Computed values

monoclinic AgB<sub>4</sub>FO<sub>6</sub> in No. 5 | r2SCAN+rVV10 | c<sub>V</sub>(298 K): 0.619 J g⁻¹ K⁻¹